Computed values

GGA-PBEsol run on BaGe2Rh3 (Imma, no. 74) finished: calculated electronic band gap = 0.00 eV
r2SCAN with the RPA's correction run on MoW (Cmmm, no. 65) finished: mean formation energy of a set of vacancies (RPA-corrected) = 3.73 eV
r²SCAN run on Al2BCaRu2 (P4/mmm, no. 123) finished: calculated density = 5.26 g/cc, ΔE vs. competing phases = 38 meV/atom, energy of cohesion = 5.22 eV atom⁻¹, density of states at the Fermi energy = 0.36 per eV per atom
r²SCAN run on Mg4O7Te(100) surface (F-43m, no. 216) (remark: may be polar) finished: γ_surf = 0.84 J/m2
the study of adsorption in HSE06+D4 (starting from r2SCAN's structures) run on NiO3Te(001) surface (Pnma, no. 62) finished: E_ads(H) from HSE06+D4 = 0.65 eV
r2SCAN+rVV10 run on LuRbSe3Zn (Cmcm, no. 63) finished: B0 = 31 GPa
r2SCAN+rVV10 run on PbTe3Tl4 (I4/mcm, no. 140) finished: modulus of rigidity (G) = 18 GPa, Young modulus = 46 GPa
r2SCAN+rVV10 run on stannite CdCu2SiTe4 (I-42m, no. 121) finished: equilibrium crystal shape (ECS) elongation = 1, equilibrium morphology flatness = 1.25, largest {hkl} Wulff area fraction = 42 %, ⟨γ⟩_Wulff = 0.53 J/m2, energy of formation of a 5 nm nanocrystal = -0.089 eV atom⁻¹, sphericity of the equilibrium crystal shape = 0.946
HSE run on AgO2Sr (C2/m, no. 12) finished: formation energy per atom = -1.43 eV atom⁻¹
RPBE run on ThPb3 (Pm-3m), (111) surface finished: hydrogen adsorption energy calculated with the RPBE functional = 0.20 eV, OH adsorption energy using the revised PBE functional of Hammer, Hansen and Nørskov = -1.58 eV, RPBE adsorption energy of H relative to that of OH = 1.78 eV
GGA-PBEsol run on Cu8Sn4Sr3 (P63mc, no. 186) finished: B0 = 72 GPa
the study of adsorption in HSE06+D4 (starting from r2SCAN's structures) run on NZr3(11-23) surface (R-3c, no. 167) finished: E_ads(H) from HSE06+D4 = -1.68 eV